{"formula": "melt-quenched amorphous InGaZnO4 (quench rate 270 K/ps)", "case": "O vacancy holding one H (charge 0; as H on metal; the missing O was bonded to 1 In, 1 Ga and 2 Zn; nearest metals Ga at 1.8 Å, Zn at 2.1 Å, In at 2.4 Å, Zn at 2.6 Å and Ga at 2.6 Å)", "xc": "LAK on r2SCAN geometries", "remark": "not checked against measurements; a learned potential made the glass; this form is never the stable one in HSE06", "standard deviation of the full EPR spectrum due to In, Ga and H hyperfine splittings [mT]": 165.1, "standard deviation σ of the entire In, Ga and H hyperfine pattern in ESR after removing the nucleus with the largest contribution [mT]": 46.5, "spin-density participation ratio normalised to a cell of about 170 atoms": 0.050}